Formula & Symmetry & Functional & Result \\
\hline
tetragonal intermetallic TiRu$_{3}$Al$_{2}$ & P4/mmm & DFT (r2SCAN) & V$_{zz}$(Ti) -0.23 ×10²¹ V/m²; η of the EFG at Ti 0.00; unsigned quadrupole coupling constant (QCC) of Ti 1.37 MHz; highest pure quadrupole resonance frequency of titanium 0.293 MHz; V$_{zz}$(Al) -0.33 ×10²¹ V/m²; η of the EFG at Al 0.00 \\
cubic copper selenide (Cu$_{4}$Se$_{3}$) & Fd$\bar{3}$m & DFT (r2SCAN) & V$_{zz}$(Cu) -2.53 ×10²¹ V/m²; η of the EFG at Cu 0.00; unsigned quadrupole coupling constant (QCC) of Cu 13.4 MHz; highest pure quadrupole resonance frequency of copper 6.72 MHz \\
Ti12MoSn3 & Pmmm & DFT (r2SCAN) & V$_{zz}$(Mo) 10.8 ×10²¹ V/m²; η of the EFG at Mo 0.07; unsigned quadrupole coupling constant (QCC) of Mo 5.75 MHz; highest pure quadrupole resonance frequency of molybdenum 1.72 MHz \\
ZrNi4Rh & F-43m & DFT (r2SCAN) & V$_{zz}$(Zr) 0.00 ×10²¹ V/m²; V$_{zz}$(Ni) 0.89 ×10²¹ V/m²; η of the EFG at Ni 0.00; unsigned quadrupole coupling constant (QCC) of Ni 3.50 MHz; highest pure quadrupole resonance frequency of nickel 1.75 MHz; V$_{zz}$(Rh) 0.00 ×10²¹ V/m² \\
MnSn2(BO3)2 & C2/m & r2SCAN+U+rVV10 & V$_{zz}$(Mn) 3.84 ×10²¹ V/m²; η of the EFG at Mn 0.06; unsigned quadrupole coupling constant (QCC) of Mn 30.6 MHz; highest pure quadrupole resonance frequency of manganese 9.18 MHz; V$_{zz}$(Sn) -26.3 ×10²¹ V/m²; η of the EFG at Sn 0.19 \\
orthorhombic C$_{10}$H$_{10}$BCl$_{2}$F$_{4}$Mo & Pmmn & r2SCAN+rVV10 & V$_{zz}$(Mo) -5.20 ×10²¹ V/m²; η of the EFG at Mo 0.97; unsigned quadrupole coupling constant (QCC) of Mo 2.77 MHz; highest pure quadrupole resonance frequency of molybdenum 0.736 MHz; V$_{zz}$(B) -0.05 ×10²¹ V/m²; η of the EFG at B 0.78 \\
tetragonal CdGaBO$_{4}$ & I$\bar{4}$ & DFT (r2SCAN) & V$_{zz}$(Cd) 10.9 ×10²¹ V/m²; η of the EFG at Cd 0.00; V$_{zz}$(Ga) 3.04 ×10²¹ V/m²; η of the EFG at Ga 0.00; unsigned quadrupole coupling constant (QCC) of Ga 12.6 MHz; highest pure quadrupole resonance frequency of gallium 6.29 MHz \\
Cs2TiI2Br4 & I4/mmm, no. 139 & r2SCAN+rVV10 & V$_{zz}$(Cs) 1.51 ×10²¹ V/m²; η of the EFG at Cs 0.00; unsigned quadrupole coupling constant (QCC) of Cs 0.125 MHz; highest pure quadrupole resonance frequency of cesium 0.027 MHz; V$_{zz}$(Ti) 1.73 ×10²¹ V/m²; η of the EFG at Ti 0.00 \\
tetragonal yttrium hafnium arsenide (Y$_{4}$HfAs$_{5}$) & I4/m & DFT (r2SCAN) & V$_{zz}$(Y) 1.81 ×10²¹ V/m²; η of the EFG at Y 0.13; V$_{zz}$(Hf) 12.9 ×10²¹ V/m²; η of the EFG at Hf 0.00; unsigned quadrupole coupling constant (QCC) of Hf 1049 MHz; highest pure quadrupole resonance frequency of hafnium 225 MHz \\
monoclinic Mn$_{3}$Cl$_{7}$F & Cm & r2SCAN+U+rVV10 & V$_{zz}$(F) -4.92 ×10²¹ V/m²; η of the EFG at F 0.19 \\
Hf3AgN & Cmcm, no. 63 & DFT (r2SCAN) & V$_{zz}$(Ag) 12.1 ×10²¹ V/m²; η of the EFG at Ag 0.47; V$_{zz}$(N) -0.33 ×10²¹ V/m²; η of the EFG at N 0.98; unsigned quadrupole coupling constant (QCC) of N 0.161 MHz; highest pure quadrupole resonance frequency of nitrogen 0.160 MHz \\
tetragonal intermetallic Mg$_{4}$AuBi & P4/mmm & DFT (r2SCAN) & V$_{zz}$(Mg) -1.09 ×10²¹ V/m²; η of the EFG at Mg 0.81; unsigned quadrupole coupling constant (QCC) of Mg 5.27 MHz; highest pure quadrupole resonance frequency of magnesium 1.44 MHz; V$_{zz}$(Bi) 16.6 ×10²¹ V/m²; η of the EFG at Bi 0.00 \\
C14H10CuI2O5 & P-1 & r2SCAN+rVV10 & V$_{zz}$(Cu) -16.0 ×10²¹ V/m²; η of the EFG at Cu 0.02; unsigned quadrupole coupling constant (QCC) of Cu 85.2 MHz; highest pure quadrupole resonance frequency of copper 42.6 MHz \\
orthorhombic intermetallic NiCuGa$_{6}$ & Cmmm & DFT (r2SCAN) & V$_{zz}$(Ni) -1.14 ×10²¹ V/m²; η of the EFG at Ni 0.49; unsigned quadrupole coupling constant (QCC) of Ni 4.45 MHz; highest pure quadrupole resonance frequency of nickel 2.31 MHz; V$_{zz}$(Cu) 1.53 ×10²¹ V/m²; η of the EFG at Cu 0.40 \\
rhombohedral intermetallic Zr$_{2}$FeNi$_{3}$ & R$\bar{3}$m & DFT (r2SCAN) & V$_{zz}$(Zr) -0.63 ×10²¹ V/m²; η of the EFG at Zr 0.00; unsigned quadrupole coupling constant (QCC) of Zr 2.69 MHz; highest pure quadrupole resonance frequency of zirconium 0.806 MHz; V$_{zz}$(Fe) -0.81 ×10²¹ V/m²; η of the EFG at Fe 0.00 \\
Zr8NiCu3 & P4/mmm & DFT (r2SCAN) & V$_{zz}$(Ni) -2.75 ×10²¹ V/m²; η of the EFG at Ni 0.00; unsigned quadrupole coupling constant (QCC) of Ni 10.8 MHz; highest pure quadrupole resonance frequency of nickel 5.38 MHz \\
trigonal Nb$_{3}$SeI$_{4}$Cl$_{3}$ & P3m1 & r2SCAN+rVV10 & V$_{zz}$(Cl) -5.57 ×10²¹ V/m²; η of the EFG at Cl 0.12; unsigned quadrupole coupling constant (QCC) of Cl 11.0 MHz; highest pure quadrupole resonance frequency of chlorine 5.51 MHz \\
tetragonal zirconium cobalt nickel silicide (ZrCoNiSi$_{2}$) & I$\bar{4}$m2 & DFT (r2SCAN) & V$_{zz}$(Si) 1.35 ×10²¹ V/m²; η of the EFG at Si 0.42 \\
tetragonal lanthanum palladium germanide (LaPdGe$_{3}$) & I4mm & DFT (r2SCAN) & V$_{zz}$(La) -0.08 ×10²¹ V/m²; η of the EFG at La 0.00; unsigned quadrupole coupling constant (QCC) of La 0.393 MHz; highest pure quadrupole resonance frequency of lanthanum 0.084 MHz; V$_{zz}$(Pd) -1.84 ×10²¹ V/m²; η of the EFG at Pd 0.00 \\
hexagonal intermetallic Sr$_{2}$PtAl$_{3}$ & P6$_{3}$/mmc & DFT (r2SCAN) & V$_{zz}$(Sr) 4.74 ×10²¹ V/m²; η of the EFG at Sr 0.00; unsigned quadrupole coupling constant (QCC) of Sr 35.0 MHz; highest pure quadrupole resonance frequency of strontium 5.83 MHz; V$_{zz}$(Al) -1.67 ×10²¹ V/m²; η of the EFG at Al 0.07 \\
monoclinic zinc indium chloride (ZnIn$_{2}$Cl$_{4}$) & P2$_{1}$ & r2SCAN+rVV10 & V$_{zz}$(Zn) -1.11 ×10²¹ V/m²; η of the EFG at Zn 0.69; unsigned quadrupole coupling constant (QCC) of Zn 3.27 MHz; highest pure quadrupole resonance frequency of zinc 0.911 MHz \\
orthorhombic lanthanum palladium arsenide (LaPd$_{4}$As$_{2}$) & Cmmm & DFT (r2SCAN) & V$_{zz}$(La) -6.10 ×10²¹ V/m²; η of the EFG at La 0.29; unsigned quadrupole coupling constant (QCC) of La 30.4 MHz; highest pure quadrupole resonance frequency of lanthanum 6.45 MHz; V$_{zz}$(As) 16.0 ×10²¹ V/m²; η of the EFG at As 0.13 \\
monoclinic sodium zinc bromide (Na$_{4}$ZnBr$_{6}$) & Cc & r2SCAN+rVV10 & V$_{zz}$(Zn) -2.03 ×10²¹ V/m²; η of the EFG at Zn 0.95; unsigned quadrupole coupling constant (QCC) of Zn 6.00 MHz; highest pure quadrupole resonance frequency of zinc 1.60 MHz \\
SrAgIn3 & Cmcm & DFT (r2SCAN) & V$_{zz}$(Sr) 2.73 ×10²¹ V/m²; η of the EFG at Sr 0.02; unsigned quadrupole coupling constant (QCC) of Sr 20.1 MHz; highest pure quadrupole resonance frequency of strontium 3.35 MHz; V$_{zz}$(Ag) -4.78 ×10²¹ V/m²; η of the EFG at Ag 0.29 \\
tetragonal lanthanum ruthenium silver nitride (La$_{2}$RuAgN) & P4/mmm & DFT (r2SCAN) & V$_{zz}$(La) -19.5 ×10²¹ V/m²; η of the EFG at La 0.57; unsigned quadrupole coupling constant (QCC) of La 97.2 MHz; highest pure quadrupole resonance frequency of lanthanum 20.1 MHz; V$_{zz}$(Ru) -17.1 ×10²¹ V/m²; η of the EFG at Ru 0.00 \\
tetragonal intermetallic Ba$_{4}$Zn$_{3}$In & I4/mmm & DFT (r2SCAN) & V$_{zz}$(Ba) -2.26 ×10²¹ V/m²; η of the EFG at Ba 0.70; unsigned quadrupole coupling constant (QCC) of Ba 12.9 MHz; highest pure quadrupole resonance frequency of barium 6.97 MHz; V$_{zz}$(In) -0.73 ×10²¹ V/m²; η of the EFG at In 0.00 \\
orthorhombic calcium palladium silicide (Ca$_{3}$PdSi$_{3}$) & Cmcm & DFT (r2SCAN) & V$_{zz}$(Pd) 6.90 ×10²¹ V/m²; η of the EFG at Pd 0.43; unsigned quadrupole coupling constant (QCC) of Pd 110 MHz; highest pure quadrupole resonance frequency of palladium 31.9 MHz \\
orthorhombic Hg$_{2}$(HF$_{2}$)F$_{3}$ & Cmcm & DFT (r2SCAN) & V$_{zz}$(H) 0.84 ×10²¹ V/m²; η of the EFG at H 0.17; unsigned quadrupole coupling constant (QCC) of H 0.058 MHz; highest pure quadrupole resonance frequency of hydrogen 0.046 MHz \\
orthorhombic Tl$_{2}$P$_{2}$S$_{6}$ & Immm & DFT (r2SCAN) & V$_{zz}$(Tl) 1.01 ×10²¹ V/m²; η of the EFG at Tl 0.36; V$_{zz}$(P) -4.62 ×10²¹ V/m²; η of the EFG at P 0.53 \\
orthorhombic Sr$_{4}$P$_{2}$O & Cmce & r2SCAN+rVV10 & V$_{zz}$(P) -2.52 ×10²¹ V/m²; η of the EFG at P 0.07; V$_{zz}$(O) 4.53 ×10²¹ V/m²; η of the EFG at O 0.03; unsigned quadrupole coupling constant (QCC) of O 2.80 MHz; highest pure quadrupole resonance frequency of oxygen 0.840 MHz \\
cubic Ba$_{4}$Sb$_{6}$O$_{19}$ & I23 & DFT (r2SCAN) & V$_{zz}$(Ba) -1.99 ×10²¹ V/m²; η of the EFG at Ba 0.00; unsigned quadrupole coupling constant (QCC) of Ba 11.3 MHz; highest pure quadrupole resonance frequency of barium 5.67 MHz; V$_{zz}$(Sb) 4.65 ×10²¹ V/m²; η of the EFG at Sb 0.77 \\
orthorhombic C$_{8}$H$_{16}$Br$_{4}$S$_{4}$Sn & Cmcm & r2SCAN+rVV10 & V$_{zz}$(Sn) 4.97 ×10²¹ V/m²; η of the EFG at Sn 0.79 \\